ωB97M-V//ωB97X-D3(BJ) run on the gas-phase dissociation NbO2Br⁻ → NbOBr + O⁻ (remark: not checked against measurements; unsure, as CCSD(T) disagrees) finished: ΔE of dissociation at 0 K = 7.58 eV